{"compound": "SiC3", "space_group": "P-4m2", "method": "GGA-PBEsol", "remark": "doubtful: the cell and its end members may not have kept one structure", "energy of mixing from Si and C in the Fd-3m structure [meV/atom]": 407.3}